r2SCAN with semicore states predicts that an In atom (bonded to 5 O at 2.03 to 2.29 Å) in amorphous InGaZnO4 generated with a cooling rate of 270 K/ps (undefected host, quenched structure no. 3) (remark: such values missed their lab check, which had only other elements; a learned potential made the glass) has a QCC C_Q for In-115 of -236 MHz.

LAK on r2SCAN geometries gives an In atom (neighbours O at 2.10, 2.13, 2.25, 2.32 and 2.38 Å; nearest metal In at 3.32 Å; 4.0 Å from the defect) at an O vacancy (charge +2; the missing O was bonded to 4 In; nearest metals In at 2.1 Å, In at 2.2 Å, In at 2.3 Å, In at 2.3 Å and In at 3.4 Å) in amorphous indium-zinc oxide (5:1 In:Zn) (remark: such values missed their lab check, which had only other elements; a learned potential made the glass; includes a lasting rearrangement of the glass) a QCC C_Q for In-115 of -232 MHz and an electric-field-gradient (EFG) asymmetry η of 0.60.